Simulation summary

1. CrFe₃B₂ in Fmm2: r2SCAN modulus of rigidity 154 GPa, modulus of elasticity in tension 379 GPa
2. TlCdCl3 in Pnma, (111) surface: r2SCAN+rVV10 surface energy σ 0.36 J/m^2